First-principles data

compound & system & theory & remark & shortest N-Ti distance from the solute [Å] & shortest N-Mo distance from the solute [Å] & nitrogen solute atomic volume from Voronoi analysis [Å^3] \\
\hline
N at the coincidence interface of Mo(110) with Ti(0001) & most stable site, one solute atom per 1.05 nm², matched at 15:14 surface cells, rotated by 0.4°, Ti strained by 1.4% and -0.6% & r2SCAN meta-GGA & an idealized interface, with no sites tried inside the Ti; the partner has distorted & 1.99 & 2.17 & 9.0 \\